DFT results

Within PBEsol on HSE06 geometries, Na on Al's site in α-Al2O3 (R-3c) (charge +1, spin 3/2, about C3 symmetry, nucleus: Al with 6 O at 1.83 to 2.00 Å, 1.86 Å from the atom with the most spin, mean of 3 alike) (remark: the ground state is unsure; the isotropic part lacks core polarization) is found to have an a_iso(²⁷Al) of -4.71 MHz and a b(²⁷Al) = (A∥ − A_iso)/2 of 0.24 MHz. Within r2SCAN on HSE06 geometries, the Hf_Al–Y_Al pair in wurtzite aluminium nitride (charge 0, spin 1/2, about C1 symmetry, nucleus: Al with 4 N at 1.88 to 1.89 Å, 5.31 Å from the atom with the most spin) (remark: the isotropic part lacks core polarization) is found to have an a_iso(²⁷Al) of 23.4 MHz and a b(²⁷Al) = (A∥ − A_iso)/2 of 1.05 MHz.